- clean germanium (100) surface with p(2×2) ordering of buckled dimers, Ge2H6 adsorbed, in-plane cell area 1.28 nm²: transition-state theory on rev-vdW-DF2//r2SCAN+rVV10 (remark: this method missed its lab check on desorption) Arrhenius activation energy for molecular desorption (250 °C) 0.41 eV, log10 of the molecular desorption rate constant in s⁻¹ at 150 °C 11.0, log10 of the molecular desorption rate constant in s⁻¹ at 250 °C 12.0, log10 of the molecular desorption rate constant in s⁻¹ at 350 °C 12.6, log10 of the molecular desorption rate constant in s⁻¹ at 450 °C 13.0